Computed values

HSE run on Li3P7 (P212121), S on P's site, site 4a at 0.03 0.93 0.23 finished: (+1/-1) charge transition level above the VBM = 1.47 eV, (+1/-1) charge transition level below the CBM = 1.07 eV